HfZrSnTe6 (P3m1), +1.6% biaxial strain in the (11-20) plane
functional: r2SCAN+rVV10
lattice constant a: 4.070 Å
lattice constant c: 20.67 Å
density: 6.536 g/cm³
mean distance to the nearest neighbour: 2.914 Å
shortest distance from Zr to its first shell of neighbours: 2.916 Å
longest distance from Zr to its first shell of neighbours: 2.934 Å

orthorhombic Fe$_6$Pt$_5$Ni (No. 71)
functional: PBEsol
lattice constant a: 3.744 Å
lattice constant b: 7.418 Å
lattice constant c: 11.24 Å
density: 14.56 g/cm³
mean distance to the nearest neighbour: 2.593 Å
shortest distance from Pt to its first shell of neighbours: 2.562 Å

tetragonal Pd$_4$Ni (No. 139)
functional: r2SCAN
lattice constant a: 2.742 Å
lattice constant c: 18.83 Å
density: 11.36 g/cm³
mean distance to the nearest neighbour: 2.639 Å

rhombohedral LaFCl$_2$ (No. 160)
functional: HSE06+D3
lattice constant a: 4.160 Å
lattice constant c: 19.62 Å
density: 3.876 g/cm³
mean distance to the nearest neighbour: 2.692 Å
shortest distance from Cl to its first shell of neighbours: 2.982 Å
longest distance from Cl to its first shell of neighbours: 2.984 Å